Computed values

According to LDA, VZrSr2S6 (P-3m1, trigonal) (external pressure of 4.5 GPa) has a density of states N(E) averaged over approximately E_F ± 0.2 eV of 0.333 states/eV per atom. According to PBEsol, RuO2 (P42/mnm, tetragonal) has a density of states N(E) averaged over approximately E_F ± 0.2 eV of 0.573 states/eV per atom and an energy per atom referenced to the Pa-3 structure of -44.48 meV per atom. At the rVV10 level, SnCdSe2 (P-6m2, hexagonal) (lattice fixed to that of CdSnS2) shows a density of states N(E) averaged over approximately E_F ± 0.2 eV of 0.418 states/eV per atom. According to r²SCAN, Nb2Ta2ZrN5 (R-3m, rhombohedral) has a density of states N(E) averaged over approximately E_F ± 0.2 eV of 0.405 states/eV per atom. At the optB88-vdW level, AgNb (P4/mmm, tetragonal) ((001) biaxial strain, ε = +3%) shows a density of states N(E) averaged over approximately E_F ± 0.2 eV of 0.984 states/eV per atom and a ⟨v_F⟩ of 5.168 10⁵ m/s. At the revTPSS level, TiN shows a density of states N(E) averaged over approximately E_F ± 0.2 eV of 0.410 states/eV per atom and a ⟨v_F⟩ of 7.269 10⁵ m/s. At the PBE level, PdPtCo2 (I4/mmm, tetragonal) shows a density of states N(E) averaged over approximately E_F ± 0.2 eV of 1.216 states/eV per atom, a ⟨v_F⟩ of 2.986 10⁵ m/s, a spin polarization ratio near the Fermi energy of -70.94 %, a maximum atom-resolved spin moment of 1.908 μ_B, a direction-averaged Drude plasma frequency of 6.177 eV and an intraband plasma frequency ω_p (E ∥ ab) of 6.236 eV. According to PW91, a 2D form of ordered W0.5Mo0.5Te2 has a density of states N(E) averaged over approximately E_F ± 0.2 eV of 0.169 states/eV per atom. At the PBEsol level, WVTaN3 (Amm2, orthorhombic) shows a density of states N(E) averaged over approximately E_F ± 0.2 eV of 0.399 states/eV per atom. According to r²SCAN, MoPt (P-6m2) (on the lattice of MoRu) has a density of states N(E) averaged over approximately E_F ± 0.2 eV of 0.687 states/eV per atom and a ⟨v_F⟩ of 6.174 10⁵ m/s. According to PBE, Sn4Ge3Pb3 (Imm2, orthorhombic) has a density of states N(E) averaged over approximately E_F ± 0.2 eV of 0.206 states/eV per atom. At the PBE level, WNbO4 (Cmmm, orthorhombic) (uniaxially strained by +1.5% along [100]) shows a density of states N(E) averaged over approximately E_F ± 0.2 eV of 0.482 states/eV per atom. At the PBE level, PbMg (Pmma, orthorhombic) (+2% strain along the [010] axis, no transverse cell relaxation) (remark: doubtful: the cell may not be fully relaxed) shows a density of states N(E) averaged over approximately E_F ± 0.2 eV of 0.433 states/eV per atom, a ⟨v_F⟩ of 11.28 10⁵ m/s, an E_strain of 3.283 meV per atom and a uniaxial stress (tension positive) of 0.831 GPa. According to r2SCAN+rVV10, MgMn (Pm-3m, cubic) (remark: not the ground state; doubtful) has a density of states N(E) averaged over approximately E_F ± 0.2 eV of 0.610 states/eV per atom, a ⟨v_F⟩ of 5.935 10⁵ m/s and a spin polarization ratio near the Fermi energy of -51.10 %. According to PBE+D3(BJ), ordered Si1.5Ge0.5C (Imm2, orthorhombic) has a density of states N(E) averaged over approximately E_F ± 0.2 eV of 0.131 states/eV per atom. At the PBEsol level, RuCo3Si4 (R3) (+1.8% shear strain between [1-100] and [0001]) shows a density of states N(E) averaged over approximately E_F ± 0.2 eV of 0.603 states/eV per atom, a spin polarization ratio near the Fermi energy of -36.17 %, a maximum atom-resolved spin moment of 0.248 μ_B, an E_strain of 1.247 meV per atom and a stress in shear of 1.986 GPa.